Computed values

Calculations on the etch step (*Si)SiCl3 + HCl(g) → *SiH + SiCl4(g) (HCl breaking the last Si-Si back bond; once the site has reacted with 2 Cl2) on Si(100)-(2×1), with one Cl on each dimer atom (1.18 nm² cell) with r2SCAN+rVV10 (remark: includes the strain of a crowded layer) yield a new Si–H bond length in the product of 1.47 angstrom.